Computed values

At the r²SCAN+rVV10 level, monoclinic rubidium aluminum selenide RbAlSe₂ (space group C2/c) shows an average volume per atom of 30.8 Å³ per atom.
According to DFT (r2SCAN), tetragonal intermetallic Ta₃Au₄ (space group I4/mmm) has an average volume per atom of 17.6 Å³ per atom.
At the DFT-PBEsol level, monoclinic lutetium hafnium gallium nitride Lu₄Hf₆Ga₂N₅ (space group C2/m) shows an average volume per atom of 15.7 Å³ per atom.
According to r²SCAN+rVV10, tetragonal K₈Hg₂In₅VTe₁₆ (space group I-4m2) has an average volume per atom of 33.5 Å³ per atom.